Calculated properties

According to GGA-PBEsol, a single molybdenum adatom on Ru(0001) whose surface layer is a quarter Ag (remark: the added element's arrangement is assumed) has a distance to the nearest Ru atom (at its lowest site) of 2.33 Å, a height above the clean surface's outermost atom (at its lowest site) of 1.27 Å, a Bader charge (at its lowest site) of 0.48 e and a magnitude of its Hirshfeld spin moment (at its lowest site) of 0.00 μB.